DFT results

| Crystal | Symmetry | Case | Functional | Atomic volume [A^3/atom] |
|---|---|---|---|---|
| InGa3Se3S | P3m1 | +1% biaxial strain in the (0001) plane | PET-OMat-S+D3(BJ) (machine-learned potential) | 25.2 |